Crystal; Case; Theory; Remark; Result
the reaction SiBr2* → SiBr* + Br* on Si-terminated hexagonal MoSi2(10-11); -; harmonic transition-state theory on r2SCAN+rVV10//rev-vdW-DF2; the same calculation in rev-vdW-DF2 missed its lab check on barriers; "log10 kf(200 °C) in s⁻¹ 10.1; log10 kf(300 °C) in s⁻¹ 10.5; log10 kf(400 °C) in s⁻¹ 10.7; log₁₀ of the surface reaction probability per collision from the gas phase at 300 °C 0.0"
elementary step COOH* + * → CO₂* + H* on Rh(111); -; harmonic transition-state theory on r2SCAN+rVV10//rev-vdW-DF2; "the same calculation in rev-vdW-DF2 missed its lab check on barriers; the slab's lower magnetic state isn't used"; "log10 kf(200 °C) in s⁻¹ 4.0; log10 kf(300 °C) in s⁻¹ 5.6; log10 kf(400 °C) in s⁻¹ 6.7; common logarithm of the rate constant of the back reaction in s⁻¹ per site, at 300 °C and unit coverages 4.1"
the reaction CH3NHC* → CH2NHC* + H* on Ni(111); -; harmonic transition-state theory on RPBE//rev-vdW-DF2; -; "log10 kf(200 °C) in s⁻¹ -3.3; log10 kf(300 °C) in s⁻¹ -0.7; log10 kf(400 °C) in s⁻¹ 1.2; common logarithm of the rate constant of the back reaction in s⁻¹ per site, at 300 °C and unit coverages 9.1"
elementary step WCl₅* + * → WCl₄* + Cl* on W(110); -; harmonic transition-state theory on optB88-vdW//rev-vdW-DF2; "the same calculation in rev-vdW-DF2 missed its lab check on barriers; it probably has a faster way to split"; "log10 kf(200 °C) in s⁻¹ 11.6; log10 kf(300 °C) in s⁻¹ 11.8; log10 kf(400 °C) in s⁻¹ 12.0; common logarithm of the rate constant of the back reaction in s⁻¹ per site, at 300 °C and unit coverages 4.7; log₁₀ of the surface reaction probability per collision from the gas phase at 300 °C 0.0"
the reaction C2H5* → CH3CH* + H* on Mo/N-terminated β-Mo2N(001); -; harmonic transition-state theory on r2SCAN+rVV10//rev-vdW-DF2; the same calculation in rev-vdW-DF2 missed its lab check on barriers; "log10 kf(200 °C) in s⁻¹ 7.0; log10 kf(300 °C) in s⁻¹ 8.0; log10 kf(400 °C) in s⁻¹ 8.7; common logarithm of the rate constant of the back reaction in s⁻¹ per site, at 300 °C and unit coverages 5.8"
CH₃C(C)C(C)CH₃* dissociation to 2 CH₃CC* on CsCl-type RuSi(110) with Ru/Si termination; -; harmonic transition-state theory on RPBE//rev-vdW-DF2; -; "log10 kf(200 °C) in s⁻¹ -4.3; log10 kf(300 °C) in s⁻¹ -1.0; log10 kf(400 °C) in s⁻¹ 1.3; common logarithm of the rate constant of the back reaction in s⁻¹ per site, at 300 °C and unit coverages 3.3"
elementary step HCOO* + * → HCO* + O* on Ru(0001); -; harmonic transition-state theory on rev-vdW-DF2; this method missed its lab check on barriers; "log10 kf(200 °C) in s⁻¹ 3.4; log10 kf(300 °C) in s⁻¹ 5.0; log10 kf(400 °C) in s⁻¹ 6.1; common logarithm of the rate constant of the back reaction in s⁻¹ per site, at 300 °C and unit coverages 3.3"
the reaction SiH4* → SiH3* + H* on Ni/Si-terminated NiSi(111) precovered with 1.9 (Cp) per nm²; 1.54 nm² cell; harmonic transition-state theory on rev-vdW-DF2; "this method missed its lab check on clean surfaces' barriers; the surface itself rearranges"; "log10 kf(200 °C) in s⁻¹ 10.6; log10 kf(300 °C) in s⁻¹ 10.5; log10 kf(400 °C) in s⁻¹ 10.4; common logarithm of the rate constant of the back reaction in s⁻¹ per site, at 300 °C and unit coverages 1.1; log10(reaction probability per collision from the gas) at 300 °C, site blocking by the layer ignored -1.1"
Al(C₂H₅)Cl* → Al(C₂H₅)* + Cl* on the Al-terminated Al₃Ti(110) surface; -; harmonic transition-state theory on RPBE//rev-vdW-DF2; -; "log10 kf(200 °C) in s⁻¹ 10.8; log10 kf(300 °C) in s⁻¹ 11.1; log10 kf(400 °C) in s⁻¹ 11.4; common logarithm of the rate constant of the back reaction in s⁻¹ per site, at 300 °C and unit coverages 12.1"
the reaction MoH2(EtCp)2* → MoH2(cyclo[C(CHCH3)CHCHCHCH])(EtCp)* + H* on Mo(110); -; harmonic transition-state theory on RPBE//rev-vdW-DF2; it probably has a faster way to split; "log10 kf(200 °C) in s⁻¹ 8.8; log10 kf(300 °C) in s⁻¹ 9.5; log10 kf(400 °C) in s⁻¹ 10.0; common logarithm of the rate constant of the back reaction in s⁻¹ per site, at 300 °C and unit coverages 6.8; log₁₀ of the surface reaction probability per collision from the gas phase at 300 °C 0.0"
Me-amd* + HCOOH* → HMe-amd* + HCOO* on the Ir(111) surface; HMe-amd: N,N'-dimethylacetamidine, Me-amd: N,N'-dimethylacetamidinate; harmonic transition-state theory on optB88-vdW//rev-vdW-DF2; the same calculation in rev-vdW-DF2 missed its lab check on barriers; "log10(kf/s⁻¹) at 200 °C, per site at unit coverages 8.9; log10(kf/s⁻¹) at 300 °C, per site at unit coverages 9.4; log10(kf/s⁻¹) at 400 °C, per site at unit coverages 9.8; common logarithm of the rate constant of the back reaction in s⁻¹ per site, at 300 °C and unit coverages 8.4"
the reaction H2* + Cl* → HCl* + H* on N/Ti-terminated TiN(100); -; harmonic transition-state theory on RPBE//rev-vdW-DF2; "freeing the products takes more than this barrier; a reactant or product has no intact minimum"; "log10(kf/s⁻¹) at 200 °C, per site at unit coverages -5.9; log10(kf/s⁻¹) at 300 °C, per site at unit coverages -2.7; log10(kf/s⁻¹) at 400 °C, per site at unit coverages -0.4"
the reaction CH2CHC* → CH2* + CHC* on Co/Si-terminated CoSi(100); -; harmonic transition-state theory on r2SCAN+rVV10//rev-vdW-DF2; "the same calculation in rev-vdW-DF2 missed its lab check on barriers; the slab's lower magnetic state isn't used"; "log10 kf(200 °C) in s⁻¹ -1.9; log10 kf(300 °C) in s⁻¹ 0.7; log10 kf(400 °C) in s⁻¹ 2.5; common logarithm of the rate constant of the back reaction in s⁻¹ per site, at 300 °C and unit coverages 7.0"
SiCl₂N(CH₃)₂* → SiClN(CH₃)₂* + Cl* on the Si-terminated Mo₃Si(110) surface; -; harmonic transition-state theory on optB88-vdW//rev-vdW-DF2; the same calculation in rev-vdW-DF2 missed its lab check on barriers; "log10 kf(200 °C) in s⁻¹ 9.2; log10 kf(300 °C) in s⁻¹ 9.9; log10 kf(400 °C) in s⁻¹ 10.4; common logarithm of the rate constant of the back reaction in s⁻¹ per site, at 300 °C and unit coverages 10.0"
decomposition of adsorbed AlH(CH₃)Cl to adsorbed AlHCl and adsorbed CH₃ on Al/Ni-terminated NiAl(110); -; harmonic transition-state theory on r2SCAN+rVV10//rev-vdW-DF2; the same calculation in rev-vdW-DF2 missed its lab check on barriers; "log10 kf(200 °C) in s⁻¹ 4.7; log10 kf(300 °C) in s⁻¹ 6.0; log10 kf(400 °C) in s⁻¹ 6.9; common logarithm of the rate constant of the back reaction in s⁻¹ per site, at 300 °C and unit coverages 10.8; log₁₀ of the surface reaction probability per collision from the gas phase at 300 °C 0.0"
C₂H₅_ad → CH₃CH_ad + H_ad on Al-terminated γ-TiAl (110); -; harmonic transition-state theory on rev-vdW-DF2; this method missed its lab check on barriers; "log10 kf(200 °C) in s⁻¹ 6.6; log10 kf(300 °C) in s⁻¹ 7.6; log10 kf(400 °C) in s⁻¹ 8.3; common logarithm of the rate constant of the back reaction in s⁻¹ per site, at 300 °C and unit coverages 2.6"
*CH₃O → *CH₃ + *O on the Al/Rh-terminated RhAl(110) facet; -; harmonic transition-state theory on rev-vdW-DF2; this method missed its lab check on barriers; "log10 kf(200 °C) in s⁻¹ -0.1; log10 kf(300 °C) in s⁻¹ 2.2; log10 kf(400 °C) in s⁻¹ 3.8; common logarithm of the rate constant of the back reaction in s⁻¹ per site, at 300 °C and unit coverages -1.0"
reaction Ru(CH3C(O)CC(CH3)O)(acac)* → Ru(acac)* + CH3C(O)CC(CH3)O* on Al-terminated RuAl(100); acac: acetylacetonate; harmonic transition-state theory on r2SCAN+rVV10//rev-vdW-DF2; "the same calculation in rev-vdW-DF2 missed its lab check on barriers; the barrier may be far too high, as the path may not begin at the reactant's lowest pose"; "log10 kf(200 °C) in s⁻¹ -14.2; log10 kf(300 °C) in s⁻¹ -9.1; log10 kf(400 °C) in s⁻¹ -5.6; common logarithm of the rate constant of the back reaction in s⁻¹ per site, at 300 °C and unit coverages -4.2"
SiBr₂Cl₂* → SiBrCl₂* + Br* on the Si-terminated TaSi₂(101̄2) surface; -; harmonic transition-state theory on rev-vdW-DF2; this method missed its lab check on barriers; "log10 kf(200 °C) in s⁻¹ 8.9; log10 kf(300 °C) in s⁻¹ 9.6; log10 kf(400 °C) in s⁻¹ 10.0; common logarithm of the rate constant of the back reaction in s⁻¹ per site, at 300 °C and unit coverages -2.2; log₁₀ of the surface reaction probability per collision from the gas phase at 300 °C -3.6"
CH₃NH* dissociation into CH₂NH* and H* on the Si-terminated C49-TiSi₂(021) surface (a < c < b); -; harmonic transition-state theory on rev-vdW-DF2; this method missed its lab check on barriers; "log10 kf(200 °C) in s⁻¹ -1.3; log10 kf(300 °C) in s⁻¹ 1.2; log10 kf(400 °C) in s⁻¹ 2.9"
the reaction C2H5* → C2H4* + H* on Al-terminated θ-CuAl2(001); -; harmonic transition-state theory on rev-vdW-DF2; this method missed its lab check on barriers; "log10 kf(200 °C) in s⁻¹ 0.6; log10 kf(300 °C) in s⁻¹ 2.7; log10 kf(400 °C) in s⁻¹ 4.2; common logarithm of the rate constant of the back reaction in s⁻¹ per site, at 300 °C and unit coverages 4.4"
surface reaction SiI₂N(C(CH₃)(NCH₃))(CH₃)(ads) → SiIN(C(CH₃)(NCH₃))(CH₃)(ads) + I(ads) on RhSi(011) (MnP structure, Si termination, b < a < c); -; harmonic transition-state theory on rev-vdW-DF2; "this method missed its lab check on barriers; the saddle has no imaginary mode on a rigid slab"; "log10 kf(200 °C) in s⁻¹ 12.3; log10 kf(300 °C) in s⁻¹ 12.3; log10 kf(400 °C) in s⁻¹ 12.3; common logarithm of the rate constant of the back reaction in s⁻¹ per site, at 300 °C and unit coverages 6.7"
the reaction SiH2CH2CHCH2* → SiHCH2CHCH2* + H* on Si-terminated IrSi(011) (axes b < a < c); -; harmonic transition-state theory on r2SCAN+rVV10//rev-vdW-DF2; the same calculation in rev-vdW-DF2 missed its lab check on barriers; "log10 kf(200 °C) in s⁻¹ 10.0; log10 kf(300 °C) in s⁻¹ 10.6; log10 kf(400 °C) in s⁻¹ 11.0; common logarithm of the rate constant of the back reaction in s⁻¹ per site, at 300 °C and unit coverages 7.6"
surface reaction AlH(CH₃)₂Br(ads) + ScBr₂(ads) → AlH(CH₃)Br(ads) + Sc(CH₃)Br₂(ads) on Al/Sc-terminated Al₃Sc(111); -; harmonic transition-state theory on optB88-vdW//rev-vdW-DF2; "the same calculation in rev-vdW-DF2 missed its lab check on barriers; the saddle is only one stage's, and another may be higher; DFT didn't follow the whole path"; "log10(kf/s⁻¹) at 200 °C, per site at unit coverages 4.9; log10(kf/s⁻¹) at 300 °C, per site at unit coverages 6.2; log10(kf/s⁻¹) at 400 °C, per site at unit coverages 7.1; common logarithm of the rate constant of the back reaction in s⁻¹ per site, at 300 °C and unit coverages 5.2"
SiClCH₃(a) → CH₃(a) + SiCl(a) at the Si-terminated NiSi₂(111) surface; -; harmonic transition-state theory on r2SCAN+rVV10//rev-vdW-DF2; the same calculation in rev-vdW-DF2 missed its lab check on barriers; "log10 kf(200 °C) in s⁻¹ -1.2; log10 kf(300 °C) in s⁻¹ 1.1; log10 kf(400 °C) in s⁻¹ 2.8; common logarithm of the rate constant of the back reaction in s⁻¹ per site, at 300 °C and unit coverages -0.9"
*CH₃O → *HCHO + *H on the Al/Co-terminated CoAl(110) facet; -; harmonic transition-state theory on r2SCAN+rVV10//rev-vdW-DF2; "the same calculation in rev-vdW-DF2 missed its lab check on barriers; the slab's lower magnetic state isn't used"; "log10 kf(200 °C) in s⁻¹ 5.3; log10 kf(300 °C) in s⁻¹ 6.7; log10 kf(400 °C) in s⁻¹ 7.6; common logarithm of the rate constant of the back reaction in s⁻¹ per site, at 300 °C and unit coverages 3.1"
reaction NH* + O* → OH* + N* on Si-terminated ZrSi2(021) (axes c < a < b); -; harmonic transition-state theory on rev-vdW-DF2; this method missed its lab check on barriers; "log10(kf/s⁻¹) at 200 °C, per site at unit coverages 1.3; log10(kf/s⁻¹) at 300 °C, per site at unit coverages 3.3; log10(kf/s⁻¹) at 400 °C, per site at unit coverages 4.8; common logarithm of the rate constant of the back reaction in s⁻¹ per site, at 300 °C and unit coverages 8.9"
surface reaction SiO(ads) → O(ads) + Si(ads) on Al/Ir-terminated IrAl(110); -; harmonic transition-state theory on r2SCAN+rVV10//rev-vdW-DF2; "the same calculation in rev-vdW-DF2 missed its lab check on barriers; a pose that displaces a surface atom is lower; only an estimate, as no saddle converged"; "log10 kf(200 °C) in s⁻¹ 6.3; log10 kf(300 °C) in s⁻¹ 7.3; log10 kf(400 °C) in s⁻¹ 8.0"